At the DFT (r2SCAN) level, BaMgC2N4 in R-3m shows a volume of 15 Å³/atom.